Relaxed structures from a DFT study of interstitial F near the interface of Si4O5N2 on Si(001)

They can include metastable forms and reference structures, such as a clean host or a free molecule. Learned potentials proposed many of the starting structures, and made any amorphous part.

A periodic cell (FH6N22O54Si154, charge +1), relaxed in r2SCAN:
237
Lattice="11.5491 0 0 0 11.5491 0 -0.5436 -0.5228 28.8671" pbc="T T T"
O 10.76 7.153 0.099
O 0.402 11.33 0.321
O 3.331 11.258 0.349
Si 9.251 3.829 0.55
Si 10.301 11.408 0.532
Si 2.21 3.565 0.624
Si 4.982 11.195 0.64
Si 5.23 3.401 0.655
Si 9.367 7.408 0.99
Si 1.874 7.746 0.99
Si 1.862 11.374 1.136
O 5.65 4.895 1.203
O 5.557 7.603 1.707
Si 9.553 1.791 1.813
Si 1.749 5.583 1.966
Si 9.561 9.537 1.955
Si 5.49 1.579 2.078
Si 5.554 9.251 2.131
Si 1.855 1.863 2.222
Si 9.317 5.503 2.244
Si 5.569 6.059 2.347
Si 1.857 9.502 2.474
Si 7.572 1.74 3.257
Si 7.588 9.547 3.344
Si 11.359 1.872 3.397
Si 11.374 5.566 3.413
Si 3.581 5.692 3.519
Si 11.335 9.451 3.533
Si 3.723 1.759 3.607
Si 7.48 5.683 3.639
Si 3.795 9.477 3.7
Si 7.548 11.441 4.746
Si 7.499 3.64 4.781
Si 11.359 7.499 4.832
Si 11.36 11.457 4.773
Si 3.708 3.742 4.867
Si 11.381 3.711 4.851
Si 7.587 7.662 4.86
Si 3.658 7.537 4.979
Si 3.707 11.423 4.969
Si 1.762 3.703 6.211
Si 5.628 3.691 6.221
Si 9.428 3.701 6.178
Si 5.648 7.564 6.232
Si 9.474 7.568 6.24
Si 1.712 11.42 6.19
Si 5.671 11.426 6.211
Si 9.453 11.435 6.153
Si 1.703 7.554 6.252
Si 1.75 1.774 7.563
Si 5.621 1.771 7.581
Si 9.452 1.779 7.556
Si 1.746 5.622 7.595
Si 5.653 5.628 7.579
Si 9.436 5.622 7.572
Si 1.706 9.51 7.554
Si 5.618 9.499 7.572
Si 9.473 9.524 7.554
Si 3.68 1.75 8.913
Si -0.166 1.766 8.925
Si 7.535 1.765 8.934
Si 3.699 5.634 8.93
Si 11.366 5.623 8.95
Si 3.649 9.507 8.884
Si 7.545 9.502 8.923
Si 11.374 9.525 8.941
Si 7.542 5.629 8.967
Si 3.659 -0.159 10.293
Si -0.16 -0.135 10.335
Si 7.524 -0.147 10.325
Si -0.164 3.675 10.288
Si 3.688 3.671 10.261
Si 7.526 3.678 10.282
Si -0.164 7.596 10.275
Si 3.662 7.601 10.26
Si 7.537 7.589 10.286
Si 1.776 3.65 11.637
Si 9.446 3.635 11.615
Si 5.599 3.681 11.631
Si 9.47 7.61 11.63
Si 5.586 7.662 11.613
Si 1.773 -0.161 11.705
Si 5.567 -0.155 11.667
Si 9.458 -0.143 11.687
Si 1.752 7.562 11.661
Si 9.487 5.611 12.835
Si 5.537 5.694 12.847
Si 5.564 1.759 13.023
Si 1.757 5.583 12.96
Si 1.754 1.759 13.073
Si 9.444 1.763 13.065
Si 1.806 9.463 13.086
Si 5.617 9.525 13.113
Si 9.452 9.498 13.072
Si 7.519 5.768 14.037
Si -0.212 5.433 14.247
Si 3.694 5.67 14.31
Si -0.182 1.707 14.444
Si 7.48 1.723 14.385
Si 3.678 1.812 14.447
Si -0.152 9.417 14.4
Si 3.715 9.457 14.531
Si 7.559 9.622 14.513
Si 7.327 3.856 15.287
Si -0.127 7.359 15.527
Si 7.527 7.543 15.586
Si -0.186 -0.241 15.809
Si 3.735 -0.105 15.821
Si -0.265 3.609 15.836
Si 3.612 3.806 15.752
Si 3.729 7.471 15.876
Si 7.621 -0.019 16.055
Si 9.065 3.847 16.748
Si 5.622 4.441 16.802
Si 9.482 7.071 16.768
Si 5.776 6.792 16.943
Si 1.68 6.87 16.93
Si 1.744 0.166 17.026
H 1.729 1.665 17.053
Si 1.699 4.366 17.064
Si 5.582 -0.05 17.309
N 9.281 5.417 17.414
Si 9.677 -0.046 17.47
O 8.304 2.75 17.785
O 1.356 7.817 18.246
O 5.365 10.1 18.211
N 5.653 1.335 18.432
O 6.041 3.949 18.351
N 9.764 7.621 18.41
O 10.238 1.106 18.533
O 6.274 6.961 18.508
O 9.469 10.227 18.458
Si 6.901 2.594 18.609
O 1.972 3.703 18.552
Si 9.693 5.997 18.944
Si 1.839 -0.066 19.359
Si 9.377 8.925 19.408
O 11.12 5.432 19.471
Si 4.422 9.928 19.546
N 3.556 -0.115 19.611
O 3.41 8.654 19.564
Si 1.803 8.361 19.692
Si 4.537 1.309 19.786
Si 7.129 7.052 19.879
Si 10.864 1.308 20.033
N 1.04 1.474 19.955
Si 1.915 3.027 20.027
N 7.79 8.654 20.005
O 7.396 2.318 20.119
N 8.48 5.914 20.131
N 1.182 9.976 20.064
N 3.476 2.51 20.568
O 1.36 7.09 20.703
O 7.555 -0.31 20.808
Si 0.444 5.687 20.816
O 10.358 9.005 20.754
O 5.402 9.694 20.813
O 10.6 -0.018 20.917
O 10.143 2.487 20.892
H 6.146 6.828 20.94
O 1.321 4.286 20.973
Si 7.007 9.737 21.053
Si 7.039 1.177 21.236
Si -0.121 10.172 21.169
N 5.359 1.141 21.346
Si 9.012 5.626 21.727
N 10.754 5.883 22.043
H 2.885 0.493 22.07
Si 3.861 1.586 22.057
Si 9.259 2.643 22.264
O 8.658 4.141 22.256
O 7.989 1.642 22.462
O 8.079 6.641 22.592
O 7.305 9.249 22.589
O 0.499 10.323 22.679
O 5.596 7.426 23.338
Si 7.198 7.799 23.289
O 3.912 2.007 23.637
O 10.188 2.386 23.557
Si 10.91 6.303 23.7
H 1.683 5.931 23.776
O 10.573 7.886 23.922
Si 0.977 10.838 24.153
O 2.492 -0.146 24.347
H 7.02 4.381 24.262
N 0.896 5.898 24.417
O 3.137 7.962 24.387
O 9.705 5.574 24.518
O 0.038 0.488 24.677
Si 4.686 7.493 24.668
Si 3.554 0.979 24.878
Si 10.474 1.627 24.944
N 7.781 7.731 24.903
N 7.078 4.941 25.102
N 0.825 9.39 25.111
O 4.567 6.013 25.343
Si 8.344 6.076 25.271
Si 10.82 8.722 25.289
O 4.897 0.215 25.373
O 9.766 9.896 25.519
O 9.189 0.902 25.612
Si 2.175 8.52 25.571
N 5.33 8.645 25.768
O 10.968 2.759 25.981
Si 1.33 5.541 26.029
Si 7.024 8.815 26.013
N 7.264 10.524 26.009
O 2.999 1.864 26.115
Si 5.702 5.108 26.11
O 2.408 4.37 26.232
Si 8.874 11.015 26.284
O 2.932 9.536 26.543
Si 5.943 -0.076 26.594
O 2.077 7.062 26.619
O 10.899 7.738 26.575
N 5.071 3.616 26.658
Si 3.377 3.233 26.926
N 8.763 6.115 26.91
N -0.009 5.212 27.02
Si 4.427 9.239 27.081
O 6.563 1.298 27.157
Si -0.41 3.557 27.362
O 6.185 5.977 27.412
Si 10.354 6.417 27.372
O 7.354 8.334 27.534
Si 6.099 2.722 27.788
Si 7.521 6.747 27.937
N 5.103 10.592 27.853
O 9.194 11.013 27.873
O 0.719 2.777 28.189
F 3.54 5.602 28.205
O 4.167 8.048 28.152
Si 2.925 7.05 28.258
O 7.444 3.421 28.371
O 9.9 3.612 28.362
N 3.183 2.981 28.654
H 0.415 7.784 28.848

A periodic cell (FH6N22O54Si154, charge +1), relaxed in r2SCAN:
237
Lattice="11.5491 0 0 0 11.5491 0 -0.5436 -0.5228 28.8671" pbc="T T T"
O 10.904 7.272 0.138
Si 4.292 7.585 0.328
O 0.387 11.332 0.331
O 3.286 11.422 0.285
Si 4.925 0.001 0.468
Si 9.332 3.853 0.546
Si 10.291 11.425 0.509
Si 2.242 3.607 0.621
Si 5.272 3.733 0.795
Si 9.47 7.446 0.983
Si 2.097 7.667 0.976
Si 1.851 11.412 1.117
O 5.471 10.27 1.347
O 5.439 7.448 1.61
Si 9.559 1.793 1.801
Si 5.496 1.761 2.022
Si 1.789 5.56 1.997
Si 9.583 9.54 1.969
Si 1.839 1.883 2.213
Si 9.388 5.517 2.221
Si 5.552 5.655 2.281
Si 1.828 9.467 2.384
Si 5.611 9.117 2.469
Si 7.572 1.669 3.225
Si 11.355 1.858 3.398
Si 11.41 5.551 3.433
Si 7.699 9.374 3.462
Si 11.355 9.442 3.535
Si 3.727 1.708 3.568
Si 3.598 5.561 3.559
Si 7.507 5.559 3.572
Si 3.685 9.336 3.765
Si 7.537 11.363 4.738
Si 7.515 3.541 4.775
Si 11.373 7.476 4.836
Si 11.368 11.44 4.774
Si 3.705 3.629 4.91
Si 11.385 3.685 4.86
Si 7.591 7.493 4.905
Si 3.711 11.355 4.937
Si 3.645 7.405 5.027
Si 9.451 11.39 6.144
Si 5.644 3.63 6.227
Si 1.752 3.651 6.239
Si 9.436 3.655 6.187
Si 1.722 11.386 6.183
Si 5.663 11.366 6.203
Si 1.69 7.48 6.287
Si 5.643 7.492 6.26
Si 9.494 7.477 6.26
Si 1.715 9.468 7.547
Si 9.462 9.468 7.538
Si 1.751 1.722 7.579
Si 5.626 1.712 7.583
Si 9.45 1.727 7.558
Si 1.734 5.561 7.632
Si 5.652 5.561 7.601
Si 9.45 5.556 7.605
Si 5.618 9.448 7.575
Si 3.685 1.711 8.919
Si 7.537 1.721 8.939
Si 11.379 1.717 8.933
Si 3.649 9.468 8.888
Si 7.545 9.463 8.925
Si 11.371 9.478 8.926
Si 3.696 5.587 8.95
Si 7.544 5.587 8.983
Si 11.365 5.564 8.99
Si -0.166 -0.184 10.336
Si 7.524 -0.186 10.331
Si -0.168 3.619 10.312
Si 3.686 3.628 10.277
Si 7.524 3.634 10.291
Si -0.168 7.561 10.281
Si 3.66 7.566 10.268
Si 7.534 7.555 10.293
Si 3.66 11.354 10.298
Si 9.439 3.599 11.629
Si 5.599 3.651 11.642
Si 5.583 7.639 11.62
Si 9.467 7.586 11.637
Si 1.768 -0.191 11.707
Si 5.565 -0.181 11.673
Si 9.455 -0.174 11.694
Si 1.774 3.613 11.653
Si 1.748 7.537 11.668
Si 9.481 5.585 12.837
Si 5.534 5.67 12.85
Si 5.56 1.734 13.034
Si 1.75 5.558 12.964
Si 1.748 1.728 13.086
Si 9.438 1.733 13.077
Si 1.803 9.441 13.092
Si 5.613 9.505 13.12
Si 9.447 9.476 13.083
Si 7.515 5.756 14.04
Si -0.22 5.42 14.251
Si 3.688 5.655 14.31
Si 7.474 1.707 14.398
Si -0.156 9.408 14.408
Si -0.188 1.692 14.456
Si 3.674 1.796 14.456
Si 3.711 9.448 14.537
Si 7.553 9.614 14.522
Si 7.318 3.846 15.291
Si -0.135 7.349 15.527
Si 7.521 7.535 15.585
Si -0.189 -0.25 15.821
Si 3.733 -0.115 15.833
Si -0.277 3.603 15.842
Si 3.602 3.797 15.755
Si 3.724 7.461 15.871
Si 7.615 -0.026 16.072
Si 9.053 3.853 16.757
Si 5.611 4.442 16.801
Si 9.475 7.079 16.776
Si 5.768 6.795 16.944
Si 1.673 6.877 16.93
Si 1.742 0.171 17.033
H 1.727 1.671 17.03
Si 1.686 4.373 17.062
Si 5.575 -0.046 17.33
N 9.265 5.426 17.414
Si 9.675 -0.04 17.482
O 8.289 2.758 17.79
O 1.361 7.85 18.224
O 5.351 10.109 18.229
O 6.026 3.958 18.349
N 5.643 1.344 18.443
N 9.754 7.634 18.414
O 10.23 1.126 18.53
O 1.951 3.717 18.549
O 6.261 6.985 18.503
O 9.47 10.237 18.468
Si 6.887 2.606 18.618
Si 9.673 6.007 18.949
Si 1.829 -0.046 19.368
Si 9.373 8.938 19.424
O 11.105 5.438 19.455
N 3.545 -0.098 19.628
O 3.397 8.671 19.577
Si 4.409 9.943 19.568
Si 1.787 8.38 19.686
Si 4.524 1.327 19.799
Si 7.11 7.079 19.883
Si 10.846 1.331 20.038
N 1.024 1.493 19.957
Si 1.896 3.047 20.027
N 7.78 8.679 20.01
O 7.381 2.349 20.128
N 8.453 5.936 20.125
N 1.163 9.996 20.051
N 3.463 2.541 20.555
O 1.33 7.107 20.674
O 7.531 -0.273 20.791
Si 0.419 5.708 20.808
O 10.355 9.029 20.77
O 5.396 9.714 20.829
O 10.575 0.001 20.908
O 10.124 2.513 20.894
H 6.119 6.856 20.936
O 1.3 4.303 20.975
Si 7.003 9.77 21.059
Si 7.024 1.208 21.247
Si -0.123 10.206 21.177
N 5.343 1.184 21.363
Si 8.984 5.663 21.728
N 10.719 5.894 22.016
H 2.882 0.552 22.092
Si 3.845 1.656 22.064
O 8.602 4.176 22.234
Si 9.232 2.691 22.262
O 7.982 1.664 22.468
O 8.079 6.714 22.573
O 7.327 9.313 22.596
O 0.535 10.411 22.66
Si 7.221 7.864 23.307
O 5.629 7.491 23.355
O 3.861 2.148 23.622
O 10.16 2.482 23.562
H 1.286 4.855 23.677
Si 10.935 6.218 23.691
O 10.752 7.806 24.03
Si 1.002 10.931 24.147
H 7.034 4.463 24.33
N 0.849 5.545 24.276
O 3.205 8.157 24.31
O 2.512 -0.028 24.379
O 9.644 5.587 24.469
O 0.049 0.593 24.623
Si 4.692 7.604 24.665
Si 3.571 1.109 24.878
Si 10.487 1.712 24.936
N 7.815 7.815 24.919
N 0.851 9.517 25.102
N 7.085 5.041 25.158
O 4.974 0.399 25.284
Si 8.373 6.154 25.299
Si 10.879 8.794 25.314
O 4.585 6.139 25.391
O 9.772 9.959 25.434
Si 2.169 8.543 25.516
O 9.218 0.978 25.63
N 5.357 8.733 25.787
Si 1.349 5.594 25.922
O 11.002 2.827 25.975
Si 7.043 8.913 26.02
N 7.272 10.636 26.017
O 3.062 1.962 26.161
Si 5.714 5.239 26.153
O 1.833 7.114 26.22
Si 8.904 11.067 26.247
O 2.462 4.476 26.286
Si 5.935 0.056 26.557
O 2.907 9.452 26.621
N 5.1 3.743 26.724
O 10.871 7.931 26.684
N 8.846 6.202 26.932
Si 3.41 3.347 26.965
N 0.016 5.291 26.985
Si 4.421 9.277 27.1
O 6.458 1.409 27.289
Si -0.348 3.648 27.339
Si 10.447 6.529 27.391
O 6.261 6.073 27.468
O 7.422 8.439 27.539
N 5.02 10.746 27.748
O 9.227 11.025 27.845
Si 6.119 2.893 27.873
Si 7.612 6.856 27.934
O 0.814 2.863 28.14
O 4.401 8.142 28.247
O 7.536 3.498 28.369
O 10.005 3.626 28.402
F 3.849 5.673 28.44
H 1.048 7.405 28.489
N 3.247 3.122 28.717

A periodic cell (FH6N22O54Si154, charge -1), relaxed in r2SCAN:
237
Lattice="11.5491 0 0 0 11.5491 0 -0.5436 -0.5228 28.8671" pbc="T T T"
O 10.957 7.31 0.198
O 0.397 11.372 0.295
O 3.304 11.287 0.361
Si 4.995 7.273 0.497
Si 10.307 11.438 0.521
Si 2.189 3.555 0.648
Si 9.306 3.861 0.578
Si 4.961 11.284 0.611
Si 5.209 3.445 0.83
Si 9.502 7.479 1.039
Si 2.067 7.614 1.097
Si 1.839 11.35 1.138
O 3.683 7.762 1.36
O 6.179 8.139 1.4
Si 9.563 1.807 1.827
Si 5.538 5.448 1.975
Si 1.73 5.49 2.025
Si 9.552 9.607 1.996
Si 5.483 1.551 2.079
Si 5.66 9.553 2.087
Si 1.851 1.828 2.232
Si 9.36 5.53 2.245
Si 1.705 9.462 2.439
Si 7.568 1.728 3.259
Si 11.363 1.864 3.418
Si 3.67 5.527 3.431
Si 7.38 5.589 3.45
Si 7.602 9.65 3.397
Si 11.378 5.539 3.452
Si 3.719 1.698 3.616
Si 3.761 9.432 3.561
Si 11.28 9.497 3.593
Si 7.502 7.605 4.713
Si 7.577 -0.065 4.815
Si 11.347 -0.07 4.828
Si 7.503 3.641 4.752
Si 3.691 7.463 4.826
Si 11.342 7.493 4.825
Si 3.699 3.675 4.879
Si 11.367 3.692 4.884
Si 3.689 11.33 4.928
Si 9.458 -0.092 6.214
Si 1.76 3.67 6.224
Si 5.63 3.662 6.206
Si 9.408 3.682 6.186
Si 1.744 7.517 6.168
Si 5.622 7.541 6.166
Si 9.399 7.523 6.153
Si 1.725 11.402 6.196
Si 5.646 11.407 6.198
Si 5.641 5.617 7.544
Si 1.716 9.462 7.514
Si 5.612 9.467 7.537
Si 9.44 9.477 7.513
Si 1.748 1.749 7.577
Si 5.612 1.75 7.576
Si 9.444 1.788 7.601
Si 1.746 5.616 7.567
Si 9.414 5.618 7.552
Si 3.679 1.744 8.918
Si -0.165 1.757 8.941
Si 7.515 1.751 8.948
Si 3.695 5.626 8.912
Si 11.358 5.62 8.922
Si 3.647 9.488 8.863
Si 7.528 9.48 8.906
Si 11.364 9.479 8.891
Si 7.522 5.62 8.95
Si -0.171 -0.172 10.308
Si 3.657 -0.177 10.281
Si 7.514 -0.17 10.32
Si -0.166 3.678 10.282
Si 3.682 3.671 10.258
Si 7.509 3.674 10.279
Si -0.172 7.581 10.265
Si 3.658 7.59 10.25
Si 7.526 7.575 10.28
Si 9.438 3.632 11.605
Si 1.77 3.653 11.637
Si 5.59 3.682 11.635
Si 9.462 7.6 11.623
Si 5.578 7.655 11.611
Si 1.763 -0.178 11.688
Si 5.558 -0.167 11.666
Si 9.454 -0.163 11.676
Si 1.746 7.556 11.653
Si 9.481 5.604 12.834
Si 5.532 5.693 12.853
Si 5.557 1.753 13.021
Si 1.753 5.584 12.963
Si 1.743 1.75 13.061
Si 9.44 1.753 13.052
Si 1.801 9.457 13.083
Si 5.61 9.518 13.116
Si 9.446 9.489 13.073
Si 7.517 5.769 14.04
Si -0.218 5.436 14.25
Si 3.689 5.672 14.315
Si -0.189 1.705 14.442
Si 7.478 1.721 14.383
Si 3.668 1.809 14.443
Si -0.156 9.416 14.401
Si 3.709 9.456 14.534
Si 7.554 9.62 14.517
Si 7.327 3.856 15.29
Si -0.131 7.36 15.533
Si 7.529 7.542 15.592
Si -0.19 -0.241 15.815
Si 3.729 -0.103 15.825
Si -0.269 3.61 15.838
Si 3.606 3.806 15.754
Si 3.729 7.472 15.882
Si 7.616 -0.018 16.063
Si 9.063 3.857 16.756
Si 5.619 4.442 16.804
Si 9.483 7.081 16.785
Si 1.678 6.88 16.938
Si 1.74 0.17 17.035
H 1.722 1.669 17.049
Si 5.778 6.796 16.952
Si 1.696 4.371 17.072
Si 5.574 -0.044 17.32
N 9.283 5.425 17.423
Si 9.675 -0.043 17.483
O 8.298 2.758 17.789
O 1.36 7.845 18.239
O 5.354 10.109 18.221
N 5.644 1.341 18.441
O 6.037 3.952 18.354
N 9.765 7.632 18.426
O 10.237 1.117 18.537
O 6.282 6.973 18.511
O 9.468 10.232 18.472
Si 6.896 2.597 18.616
O 1.97 3.709 18.559
Si 9.692 6.003 18.96
Si 1.836 -0.056 19.373
Si 9.38 8.935 19.435
O 11.123 5.441 19.474
N 3.552 -0.105 19.626
O 3.404 8.666 19.572
Si 4.418 9.938 19.564
Si 1.794 8.373 19.699
Si 4.532 1.32 19.805
Si 7.128 7.059 19.896
Si 10.858 1.323 20.043
N 1.036 1.486 19.961
Si 1.913 3.039 20.04
N 7.79 8.663 20.024
O 7.398 2.317 20.12
N 8.473 5.919 20.133
N 1.175 9.99 20.068
N 3.476 2.527 20.576
O 1.345 7.101 20.689
O 7.547 -0.303 20.814
Si 0.431 5.701 20.836
O 10.363 9.028 20.777
O 5.402 9.701 20.823
O 10.589 -0.006 20.914
O 10.136 2.505 20.896
H 6.128 6.831 20.939
O 1.312 4.292 20.983
Si 7.007 9.741 21.083
Si 7.041 1.184 21.249
Si -0.112 10.199 21.199
N 5.36 1.163 21.357
Si 9.002 5.649 21.745
N 10.733 5.879 22.041
H 2.895 0.53 22.093
Si 3.871 1.623 22.087
O 8.616 4.157 22.234
Si 9.25 2.675 22.272
O 7.997 1.65 22.465
O 8.088 6.705 22.561
O 7.309 9.275 22.615
O 0.533 10.399 22.682
Si 7.229 7.823 23.34
O 5.648 7.417 23.384
O 3.93 2.076 23.649
O 10.185 2.451 23.559
Si 10.944 6.183 23.735
H 1.145 4.662 23.782
O 10.795 7.767 24.087
Si 1.016 10.911 24.179
N 0.844 5.476 24.302
O 3.236 8.105 24.332
O 2.525 -0.049 24.37
H 7.022 4.442 24.43
O 9.626 5.558 24.472
O 0.071 0.583 24.645
Si 4.719 7.547 24.709
Si 3.596 1.056 24.924
N 7.85 7.78 24.933
Si 10.495 1.693 24.954
N 0.887 9.499 25.128
N 7.102 5.01 25.262
O 4.952 0.296 25.37
O 4.617 6.09 25.448
Si 8.39 6.125 25.362
Si 10.916 8.776 25.364
Si 2.21 8.515 25.546
O 9.806 9.943 25.454
O 9.221 0.946 25.613
N 5.393 8.687 25.793
O 10.985 2.832 25.975
Si 1.353 5.555 25.958
Si 7.065 8.871 26.038
N 7.287 10.589 26.026
O 3.068 1.936 26.168
O 1.804 7.086 26.19
O 2.441 4.409 26.288
Si 5.721 5.198 26.264
Si 8.909 11.043 26.263
Si 5.933 -0.047 26.639
O 2.971 9.403 26.642
O 10.895 7.937 26.74
N 5.098 3.694 26.792
Si 3.399 3.313 27.017
N 0.019 5.275 27.023
N 8.88 6.201 26.983
Si 4.468 9.127 27.177
O 6.486 1.332 27.287
Si -0.382 3.636 27.363
Si 10.482 6.534 27.456
O 6.291 6.031 27.58
O 7.45 8.412 27.554
Si 6.081 2.777 27.933
N 5.081 10.601 27.851
O 9.222 11.037 27.855
Si 7.652 6.85 28.01
O 0.732 2.81 28.179
O 4.44 7.94 28.197
F 3.696 5.699 28.313
O 9.921 3.635 28.36
O 7.466 3.441 28.451
H 1.274 7.296 28.531
N 3.186 3.014 28.732

A periodic cell (FH6N22O54Si154, charge -1), relaxed in r2SCAN:
237
Lattice="11.5491 0 0 0 11.5491 0 -0.5436 -0.5228 28.8671" pbc="T T T"
O 10.901 7.249 0.147
O 0.403 11.324 0.326
O 3.307 11.299 0.349
Si 10.314 11.398 0.509
Si 9.287 3.831 0.561
O 5.327 6.061 0.637
Si 4.947 11.251 0.633
Si 2.182 3.566 0.68
Si 2.354 7.418 0.729
Si 4.659 7.545 0.687
Si 5.174 3.291 0.823
Si 9.468 7.433 0.998
Si 1.851 11.266 1.17
Si 9.563 1.78 1.813
O 5.594 8.095 1.911
Si 1.771 5.544 2.032
Si 9.572 9.563 1.972
Si 5.478 1.466 2.137
Si 5.503 5.228 2.061
Si 1.841 1.787 2.217
Si 9.383 5.505 2.23
Si 1.84 9.264 2.309
Si 5.539 9.691 2.32
Si 7.581 1.721 3.264
Si 11.364 1.857 3.409
Si 7.407 5.591 3.446
Si 11.402 5.569 3.443
Si 7.634 9.662 3.399
Si 3.646 5.586 3.488
Si 11.392 9.459 3.496
Si 3.688 1.733 3.632
Si 3.651 9.584 3.721
Si 7.505 7.614 4.712
Si 7.592 -0.06 4.828
Si 7.507 3.639 4.753
Si 11.351 7.516 4.814
Si 11.361 11.443 4.777
Si 3.699 3.707 4.901
Si 11.377 3.702 4.859
Si 3.704 7.535 4.861
Si 3.64 11.453 5.049
Si 9.41 7.54 6.145
Si 1.666 -0.107 6.25
Si 9.485 -0.099 6.199
Si 1.75 3.689 6.232
Si 5.639 3.673 6.215
Si 9.423 3.694 6.176
Si 1.739 7.539 6.178
Si 5.639 7.559 6.182
Si 5.656 11.428 6.219
Si 9.42 5.632 7.544
Si 1.708 9.479 7.53
Si 9.443 9.486 7.516
Si 1.723 1.786 7.61
Si 5.625 1.768 7.593
Si 9.457 1.793 7.585
Si 1.745 5.635 7.573
Si 5.649 5.629 7.551
Si 5.618 9.484 7.551
Si 3.678 1.756 8.921
Si 7.533 1.764 8.948
Si 3.697 5.636 8.914
Si 11.356 5.636 8.927
Si 3.647 9.499 8.868
Si 7.536 9.495 8.913
Si 11.359 9.49 8.905
Si 11.369 1.785 8.965
Si 7.533 5.632 8.951
Si -0.173 -0.158 10.315
Si 3.657 -0.166 10.284
Si 7.521 -0.155 10.324
Si -0.175 3.702 10.298
Si 3.683 3.681 10.26
Si 7.519 3.686 10.28
Si -0.175 7.592 10.274
Si 3.659 7.6 10.253
Si 7.53 7.586 10.281
Si 9.436 3.649 11.62
Si 1.771 3.663 11.638
Si 5.595 3.689 11.632
Si 9.461 7.611 11.631
Si 5.581 7.664 11.611
Si 1.763 -0.168 11.69
Si 5.561 -0.157 11.665
Si 9.455 -0.151 11.685
Si 1.746 7.564 11.656
Si 9.478 5.618 12.845
Si 5.534 5.7 12.851
Si 5.559 1.762 13.02
Si 1.753 5.591 12.965
Si 1.744 1.759 13.062
Si 9.441 1.765 13.059
Si 1.801 9.466 13.083
Si 5.612 9.527 13.114
Si 9.446 9.499 13.078
Si 7.513 5.777 14.046
Si -0.217 5.441 14.253
Si 3.691 5.677 14.313
Si -0.187 1.712 14.445
Si 7.476 1.727 14.386
Si 3.67 1.816 14.441
Si -0.155 9.423 14.403
Si 3.71 9.463 14.532
Si 7.552 9.629 14.519
Si 7.323 3.861 15.29
Si -0.13 7.366 15.532
Si 7.525 7.552 15.593
Si -0.19 -0.234 15.816
Si 3.73 -0.097 15.823
Si -0.269 3.615 15.842
Si 3.606 3.811 15.752
Si 3.728 7.477 15.878
Si 7.615 -0.011 16.065
Si 9.06 3.859 16.754
Si 5.617 4.448 16.804
Si 9.482 7.086 16.779
Si 5.774 6.801 16.949
Si 1.679 6.88 16.933
Si 1.742 0.175 17.033
H 1.725 1.673 17.049
Si 1.698 4.371 17.073
Si 5.572 -0.038 17.321
N 9.279 5.43 17.413
Si 9.675 -0.04 17.485
O 8.296 2.762 17.791
O 1.363 7.847 18.231
O 5.354 10.111 18.217
N 5.641 1.345 18.444
O 6.033 3.956 18.353
N 9.767 7.632 18.419
O 10.233 1.113 18.546
O 6.275 6.979 18.507
O 9.467 10.231 18.467
Si 6.892 2.601 18.618
O 1.982 3.704 18.557
Si 9.691 6.003 18.951
Si 1.836 -0.058 19.369
Si 9.379 8.932 19.428
O 11.124 5.438 19.456
N 3.552 -0.107 19.626
O 3.407 8.663 19.569
Si 4.419 9.937 19.561
Si 1.797 8.37 19.693
Si 4.53 1.318 19.81
Si 7.125 7.058 19.889
N 1.037 1.483 19.959
Si 1.914 3.035 20.039
N 7.789 8.662 20.017
Si 10.86 1.317 20.051
O 7.392 2.321 20.122
N 8.469 5.916 20.12
N 1.175 9.986 20.056
N 3.474 2.522 20.586
O 1.344 7.096 20.678
O 7.548 -0.301 20.803
Si 0.428 5.697 20.823
O 10.363 9.021 20.768
O 5.405 9.702 20.819
O 10.601 -0.012 20.927
O 10.136 2.497 20.901
H 6.124 6.831 20.93
O 1.307 4.288 20.974
Si 7.01 9.743 21.075
Si 7.039 1.183 21.247
Si -0.107 10.184 21.193
N 5.359 1.155 21.361
Si 8.995 5.646 21.733
N 10.725 5.872 22.02
H 2.889 0.519 22.095
Si 3.869 1.609 22.096
O 8.604 4.152 22.218
Si 9.244 2.674 22.273
O 7.993 1.646 22.465
O 8.072 6.705 22.537
O 7.316 9.28 22.607
O 0.549 10.346 22.674
Si 7.22 7.824 23.323
O 5.631 7.445 23.364
O 10.171 2.458 23.566
O 3.935 2.039 23.665
Si 10.945 6.159 23.715
H 1.098 4.596 23.768
O 10.809 7.746 24.065
Si 1.014 10.876 24.168
H 7.045 4.385 24.315
N 0.832 5.43 24.275
O 3.232 8.131 24.329
O 2.524 -0.088 24.372
O 9.609 5.543 24.426
O 0.057 0.552 24.588
Si 4.701 7.534 24.69
Si 3.594 1.012 24.932
Si 10.493 1.661 24.937
N 7.83 7.753 24.917
N 7.077 4.958 25.146
N 0.879 9.487 25.145
Si 8.36 6.081 25.314
Si 10.906 8.749 25.347
O 4.943 0.242 25.384
O 4.575 6.046 25.365
O 9.792 9.916 25.423
Si 2.192 8.486 25.547
O 9.213 0.915 25.589
N 5.381 8.633 25.823
Si 1.337 5.503 25.942
O 11.027 2.752 25.98
Si 7.062 8.836 26.039
N 7.281 10.557 26.033
O 1.763 7.047 26.125
O 3.068 1.872 26.189
O 2.424 4.332 26.21
Si 5.702 5.151 26.154
Si 8.91 11.014 26.248
Si 5.934 -0.075 26.652
O 10.853 7.906 26.715
O 2.955 9.302 26.704
N 5.067 3.686 26.79
N 8.853 6.142 26.933
Si 3.37 3.274 27.007
N -0.038 5.23 26.955
Si 4.472 9.097 27.196
O 6.477 1.32 27.278
Si -0.406 3.603 27.345
O 6.288 6.047 27.381
Si 10.448 6.489 27.408
O 7.47 8.381 27.549
O 9.249 11.014 27.836
Si 6.053 2.766 27.926
Si 7.617 6.79 27.942
N 5.088 10.563 27.876
O 0.704 2.846 28.224
O 9.852 3.565 28.285
O 4.518 7.917 28.273
F 2.287 5.719 28.354
O 7.404 3.455 28.493
H 1.095 7.688 28.574
N 3.17 2.988 28.733
